Simulation summary

With ωB97M-V//r2SCAN+rVV10, we obtain for the reaction O-SiH(NMe2)2* + H2O → O-SiH(NMe2)(OH)* + HNMe2 (co-reactant's ligand exchange; following O-H* + SiH(NMe2)3 → O-SiH(NMe2)2* + HNMe2; the grafted Si is bonded to one O of the surface) on amorphous SiO2 with 4.1 OH per nm² (1.45 nm² cell) (remark: r2SCAN+rVV10 missed its lab check on barriers; a higher saddle may lie on the way; one patch of a glass that a learned potential made) an activation energy with respect to the adsorbed reactant of 0.48 eV, a transition-state energy relative to the separated reactants of 0.01 eV and an overall reaction barrier, maximum energy rise from any state to a subsequent state, including product desorption of 0.48 eV.
With ωB97M-V//r2SCAN+rVV10, we obtain for the reaction N-H* + SiMe(NMe2)3 → N-SiMe(NMe2)2* + HNMe2 (SiMe(NMe2)3 = tris(dimethylamino)(methyl)silane) on amorphous Si3N4 with 4.3 NH2 and 4.3 NH per nm² (1.16 nm² cell) (remark: r2SCAN+rVV10 missed its lab check on barriers; its edge-sharing tetrahedra may be unusually reactive; one patch of a glass that a learned potential made; the slab has a lower form) an energy barrier with respect to the adsorbed state of 1.58 eV and a transition-state energy relative to the separated reactants of 0.70 eV.